Computed values

compound & case & theory & TS distance between the Ga and Ge atoms that become bonded [Å] & TS distance between the Cl and H atoms that become bonded [Å] & TS bond length of the Ge–H bond that is cleaved [Å] & TS bond length of the Ga–Cl bond that is cleaved [Å] & lower bound on the imaginary frequency of the transition state [cm⁻¹] \\
\hline
Ge(001)-(2×1)-H surface & reaction GaCl3(g) + H* → GaCl2* + HCl(g) (exchange with a surface group; the two bonds swap partners) at a surface Ge atom, 2.56 nm² cell & r²SCAN+rVV10 & 2.53 & 1.62 & 1.93 & 2.40 & 778 \\